{"compound": "monoclinic MnFe8Pt2Pd", "space_group": "Pm", "system": "neutral manganese-on-iron antisite defect (Mn_Fe) (site 2 of 5), simulation box of 24 atoms", "method": "r²SCAN", "remark": "not the ground state", "maximum spin magnetic moment on a single atom [μB]": 3.561}
{"compound": "MgScS2", "space_group": "R-3m", "method": "r²SCAN+D3(BJ)-ATM", "density of states within about 0.2 eV of the Fermi energy [states/eV per atom]": 0.415, "average vF [10⁵ m/s]": 4.722}
{"compound": "orthorhombic Zn3SSeTe", "space_group": "Imm2", "system": "(1 0 0)-oriented surface, film thickness 10.1 Å", "method": "r²SCAN", "ionization potential (IP) [eV]": 5.53}
{"compound": "rhombohedral La2ZnCrO6", "space_group": "R-3", "method": "mBEEF", "maximum spin magnetic moment on a single atom [μB]": 2.081}
{"compound": "monoclinic Ba2ThAg2Se5", "space_group": "C2/m", "method": "BEEF-vdW", "computed maximum bandgap in the neighbourhood of the Fermi energy [eV]": 1.255, "computed HOMO-LUMO energy gap ΔEHL [eV]": 1.255}
{"compound": "hexagonal HfNiGe", "space_group": "P63mc", "system": "(10-10)-oriented surface, film thickness 10.5 Å", "method": "PBEsol", "surface energy σ [J m⁻²]": 2.44}
{"compound": "La5Cu2Bi", "space_group": "I4/mcm", "system": "Y substituting for La (12-fold site), 1 in 20", "method": "PET-OMAD-S (machine-learned potential)", "remark": "doubtful: the cells may differ in a second way, such as a distortion that only some of them made, so their differences needn't come from the stated change", "energy of substitution [eV]": 0.00}
{"compound": "Ti3Ru2", "space_group": "P4/mmm", "method": "HSE12", "computed band gap [eV]": 0.00}
{"compound": "Ti8Al4CN3", "space_group": "P-3m1", "system": "O substituting for N (site 2 of 2), 11.1% O", "method": "r²SCAN", "density of states within about 0.4 eV of the Fermi energy [states/eV per atom]": 0.422}
{"compound": "cubic cesium cadmium chloride", "system": "neutral chlorine vacancy (V_Cl), 35-atom simulation cell, with respect to the elemental phases", "method": "r²SCAN+rVV10", "ΔEf [eV]": 3.46}
{"compound": "orthorhombic Y2CuO4", "space_group": "Cmce", "system": "(1 1 0)-oriented surface, film thickness 9.8 Å", "method": "HSE06", "remark": "doubtful: it includes the strain energy of another functional's geometry", "surface energy σ [J m⁻²]": 1.47}
{"compound": "trigonal MoZnInF6", "space_group": "P312", "system": "(11-20)-oriented surface, film thickness 11.0 Å", "method": "LDA", "conduction band minimum below the vacuum level [eV]": 3.73}
{"compound": "KCaAs", "space_group": "P4/nmm", "system": "(100) surface, 5.1 Å film", "method": "LDA", "ionization potential (IP) [eV]": 2.78}
{"compound": "rhombohedral Fe6CoGe", "space_group": "R-3m", "system": "iron-site chromium (Cr_Fe) (next to 3 Co, 10 Fe and 1 Ge), substituted fraction x = 1/24", "method": "r²SCAN-L", "density of states within about 0.4 eV of the Fermi energy [states/eV per atom]": 0.690, "spin polarisation near the Fermi level [%]": -22.37, "M_tot per cell [μB]": 64.61, "maximum spin magnetic moment on a single atom [μB]": 2.675}
{"compound": "monoclinic Rb2InGaAs2O", "space_group": "Cm", "method": "PBEsol", "arithmetic mean of the Voigt and Reuss shear moduli [GPa]": 19.45, "E_VRH [GPa]": 48.01, "maximum zone-centre vibrational frequency of the computational cell [cm-1]": 596.6, "formation energy referenced to the C2/m phases of Rb2In2As2O and Rb2Ga2As2O [meV/atom]": 8.003, "Poisson's ratio (Hill)": 0.234, "aggregate compressional wave velocity VP [km s⁻¹]": 3.405}
{"compound": "tetragonal LaSc2Ga2", "space_group": "I4/mmm", "system": "scandium-site tantalum (Ta_Sc), substituted fraction x = 1/10", "method": "r²SCAN+SOC", "density of states within about 0.4 eV of the Fermi energy [states/eV per atom]": 0.886}
{"compound": "orthorhombic ordered Cd0.25Mg0.75Te", "space_group": "Pmm2", "method": "r²SCAN", "volume [Å³ per atom]": 34.1}
{"compound": "tetragonal Sn2TiO4", "space_group": "P42/mbc", "system": "tin-site iron (Fe_Sn), substituted fraction x = 1/8", "method": "r²SCAN", "lattice parameter a [Å]": 8.503, "c [Å]": 5.956, "average distance from the dopant site to its 3 nearest neighbors [Å]": 1.867, "lattice volume change on a per-atom basis [%]": -0.171}
{"compound": "BaPbHgO2Br2", "space_group": "Cm", "system": "neutral Br-on-Pb antisite, 28-atom cell", "method": "MVS", "M_tot per cell [μB]": 1.002, "maximum spin magnetic moment on a single atom [μB]": 0.425}
{"compound": "monoclinic BaCaLa2Rh", "space_group": "P2/m", "system": "calcium-site cadmium (Cd_Ca), substituted fraction x = 1/6", "method": "HISS", "density of states within about 0.4 eV of the Fermi energy [states/eV per atom]": 0.715}
{"compound": "monoclinic SrLaCuTe3", "space_group": "P21/m", "system": "(0 1 0)-oriented surface, film thickness 6.6 Å", "method": "r²SCAN+D3(BJ)-ATM", "surface energy σ [J m⁻²]": 0.74}
{"compound": "tetragonal FeCo4", "space_group": "I4/m", "system": "(1 1 0)-oriented surface, film thickness 13.2 Å", "method": "r²SCAN", "net magnetization [μ_B/atom]": 2.10}
{"compound": "monoclinic ordered In0.125Ga0.875P0.625As0.375", "space_group": "Pm", "system": "neutral arsenic-on-phosphorus antisite defect (As_P) (site 3 of 5), simulation box of 32 atoms", "method": "r²SCAN+D4", "computed maximum bandgap in the neighbourhood of the Fermi energy [eV]": 1.387, "computed HOMO-LUMO energy gap ΔEHL [eV]": 1.387}
{"compound": "Cu4ZnCdPb2Te8", "space_group": "Amm2", "method": "MS0", "density of states within about 0.4 eV of the Fermi energy [states/eV per atom]": 0.329}
{"compound": "tetragonal potassium tetrafluoropalladate(II) (K2PdF4)", "space_group": "P4/mmm", "system": "fluorine-site oxygen (O_F), substituted fraction x = 1/16", "method": "mBEEF", "remark": "doubtful: it includes the strain energy of another functional's geometry", "energy of substitution [eV]": 2.61}
{"compound": "tetragonal MgCuIn4", "space_group": "I4/mcm", "system": "copper-site silver (Ag_Cu), substituted fraction x = 1/4", "method": "PBEsol", "remark": "doubtful", "density of states within about 0.4 eV of the Fermi energy [states/eV per atom]": 0.305}
{"compound": "monoclinic Ru2IrCo4", "space_group": "Cm", "method": "PBEsol", "net magnetization [μ_B/atom]": 0.81}
{"compound": "tetragonal YNi2Cu4", "space_group": "I4/mmm", "system": "(1 0 1)-oriented surface, film thickness 3.8 Å", "method": "LDA", "vacuum work function [eV]": 4.98}
{"compound": "cubic Sc2Pd", "space_group": "Fd-3m", "method": "r²SCAN", "lattice parameter a [Å]": 12.45, "experiment": "a = 12.427 Å (Ti2Ni type)"}
{"compound": "Hf2AlN MAX phase", "system": "(11-20)-oriented surface, film thickness 7.9 Å", "method": "HSEsol", "vacuum work function [eV]": 3.26}
{"compound": "tetragonal MgAc2O4", "space_group": "I4/mmm", "system": "neutral oxygen vacancy (V_O) (next to 2 Mg), 35-atom simulation cell, with respect to the elemental phases", "method": "HSE06", "remark": "doubtful: it includes the strain energy of another functional's geometry", "ΔEf [eV]": 6.37}
{"compound": "bismuth telluride (Bi2Te3)", "system": "2D slab", "method": "r²SCAN", "conduction band minimum below the vacuum level [eV]": 4.15}